rhombohedrally stacked bilayer MoSi2N4 (AbBcBbA–BcCaCcB), notation starts at the bottom, capitals mark anions, charge added by symmetric dual gating, carriers thermalized at 300 K, structure kept fixed by rev-vdW-DF2 with spin-orbit coupling (remark: not checked against measurements) => fraction of holes in layer 1 from the bottom at p = 3×10¹³ cm⁻² 0.60, fraction of holes in layer 2 from the bottom at p = 3×10¹³ cm⁻² 0.40, fraction of holes in layer 1 from the bottom at p = 1×10¹³ cm⁻² 0.73, fraction of holes in layer 2 from the bottom at p = 1×10¹³ cm⁻² 0.27, fraction of holes in layer 1 from the bottom at p = 0.3×10¹³ cm⁻² 0.87, fraction of holes in layer 2 from the bottom at p = 0.3×10¹³ cm⁻² 0.13
gas-phase dissociative electron attachment e⁻ + InMe2(SiH3) → InMe(SiH3) + CH3⁻ by ωB97M-V//ωB97X-D3(BJ) (remark: not checked against measurements) => reaction threshold energy from thermochemistry at 0 K 2.64 eV
oxygen vacancy (V_O) in low-density amorphous InGaZnO4 (ρ = 5.53 g/cm³), S7 (168-atom structural model) by DFT-HSE06 (remark: a learned potential made the glass; not checked against measurements; the RPA puts such levels lower in energy; corrected for the glass's own relaxation) => (+2/0) charge transition level below the conduction band minimum, between the most stable site of each charge state -0.03 eV
reaction Al(acac)(CH3)* → Al(acac)* + CH3* on Cu(111), acac: acetylacetonate by RPBE//rev-vdW-DF2 (remark: this method puts whole depositions too far uphill) => reaction energy with each species adsorbed separately 0.78 eV
oxidation of the Si–Si bond in the silicon cluster model Si(OH)2F-SiH3 by HO2⁻ in aqueous solution, stepwise oxidation mechanism, 3 additional explicit waters, etchant concentration 1 mol/L by ωB97M-V/C-PCM//B3LYP-D4 (remark: this method missed its lab check) => Gibbs energy change ΔG for forming the prereaction complex from the separated reactants at 25 °C -32.5 kJ mol⁻¹, relative Gibbs energy of TS1 (Si-O formation, 25 °C, separated reactants taken as zero) -6.1 kJ mol⁻¹, Gibbs free energy of the intermediate (adduct) relative to the separated reactants at 25 °C -39.8 kJ mol⁻¹, relative Gibbs energy of TS2 at 25 °C (forming Si-O, breaking Si-Si and O-O, transferring H, separated reactants = 0) 0.1 kJ mol⁻¹, relative Gibbs energy of the post-reaction complex (25 °C, separated reactants as zero) -574.8 kJ mol⁻¹
cassiterite (SnO2), iron atom occupying a tin lattice site (Fe(Sn)), charge +1, spin 3/2, about D2h symmetry, nucleus: Sn with 6 O at 2.05 to 2.15 Å, 3.72 Å from the atom with the most spin, mean of 4 alike by r²SCAN on HSE06 geometries (remark: the ground state is unsure; the isotropic part lacks core polarization) => isotropic component of the tin-119 hyperfine tensor -14.4 MHz, A_dip(¹¹⁹Sn) (A∥ = A_iso + 2A_dip) -0.73 MHz
clean molybdenum (110) surface, ordered monolayer of the sulfonic acid C18H38O3S (R-SO3H → RSO3* + ½ H2, R = octadecyl), packing density 3.58 molecules/nm², 1 per supercell by rev-vdW-DF2 (remark: this kind of calculation missed its lab check; such tilts were far too large) => cant angle of the chains from the surface normal 52 °
isolated slab with 8 metal-atom layers built from bulk P42/nmc Hf0.5Zr0.5O2 in the (101) orientation, Miller indices referred to a 3.6 × 3.6 × 5.2 Å cell, alternating Hf and Zr planes, 4 H2O adsorbed per 45 Å² cell on each surface by r²SCAN+rVV10 (remark: not checked against measurements; sensitive to the arrangement of H; the k-mesh can miss a band edge) => ionisation energy (mean of both faces) 5.82 eV, χ (mean of both faces) 1.06 eV, theoretical VBM–CBM gap (counting any surface states) 4.77 eV